Calculated properties

Compound, Space group, System, Method, Remark, Result
isolated neutral Zn–Zn atom pair, -, "lowest electronic state found, relative to the separate atoms", scalar-relativistic CCSD(T), not checked against measurements, energy relative to the separated atoms at R = 1.4 Å 17.12 eV; energy relative to the separated atoms at R = 1.5 Å 11.45 eV; energy relative to the separated atoms at R = 1.6 Å 7.747 eV; energy relative to the separated atoms at R = 1.8 Å 3.644 eV; energy relative to the separated atoms at R = 2 Å 1.761 eV; energy relative to the separated atoms at R = 2.2 Å 0.869 eV
dissociation of adsorbed BN into adsorbed B and N on Si-terminated CoSi2(111), -, -, harmonic transition-state theory on optB88-vdW//rev-vdW-DF2, the same calculation in rev-vdW-DF2 missed its lab check on barriers; the saddle has no imaginary mode on a rigid slab, log10 k_fwd (s⁻¹) at 200 °C -7.7; log10 k_fwd (s⁻¹) at 300 °C -4.1; log10 k_fwd (s⁻¹) at 400 °C -1.6
cubic GaAs, -, "substitutional magnesium on the gallium site, charge -1, no free-carrier scattering, 1e20 defects/cm³", PBEsol (partly with r²SCAN force constants) + T-matrix and Boltzmann transport, the same calculation in r2SCAN missed its lab check on dopants that give free carriers; the defect's scattering is probably a little low, κ_ph at room temperature for a 20 nm phonon-boundary scattering length 5.36 W m-1 K-1; κ_ph at room temperature for a 100 nm phonon-boundary scattering length 10.6 W m-1 K-1; κ_ph at room temperature for a 1000 nm phonon-boundary scattering length 18.3 W m-1 K-1
HfCl4 + Al(C2H5)3 → Hf(C2H5)Cl3 + Al(C2H5)2Cl ligand-exchange transition state in the gas phase, -, "singlet path, step 2 of 2", ωB97X-D3(BJ), -, absolute value of the imaginary frequency 56 cm-1; overall charge on the first reactant's atoms by Hirshfeld (stockholder) partitioning -0.11 e
AlH(CH3)2* dissociation to AlH(CH3)* and CH3* on Al–Ni-terminated NiAl(110) with an adlayer of 12.8 Al atoms nm⁻², -, 0.94 nm² cell, rev-vdW-DF2, this method missed its lab check on clean surfaces' barriers; an adsorbed state may be short-lived; the surface itself rearranges, reverse activation barrier from the separately adsorbed products 0.23 eV
"SiF3–CH3 + HF2⁻(aq) (Si–C cleavage, low-k SiCOH cluster model)", -, "2 further explicit waters, etchant at 1 mol/L, associative path", PBE0-D3(BJ)/SMD//B3LYP-D4, this method missed its lab check; the change with temperature is unreliable, log10(k_Eyring/s⁻¹) per bond at 80 °C with 1 mol/L etchant -7.0
BN, F-43m, "vanadium (V, which isn't a vacancy) on B's site, in its lowest form at each charge", HSE06 hybrid DFT, not checked against measurements, "ε(0/-1) − E_VBM at ΔV/V = -1.5% (hydrostatic) 5.555 eV; ε(0/-1) − E_VBM at ΔV/V = +1.5% (hydrostatic) 5.456 eV; (0/-1) transition level above the valence band maximum under -2% biaxial (001) in-plane strain, for the lowest-energy orientation 5.466 eV; (0/-1) transition level above the valence band maximum under +2% biaxial (001) in-plane strain, for the lowest-energy orientation 5.165 eV; (0/-1) charge transition level above the VBM at -1% strain under uniaxial stress along [110], most favorable defect orientation 5.444 eV"
O2 interstitial in amorphous In-Zn oxide with a cation ratio of In:Zn = 1:1, -, "at a site beside a void where it rests at charge 0 as a triplet O2 molecule, with O bonded to no metal, and O bonded to no metal", r2SCAN meta-GGA, "a learned potential made the glass; not checked against measurements, and a related check on crystals missed; one site in one model", (0/-1) defect level below the bottom of the conduction band 0.26 eV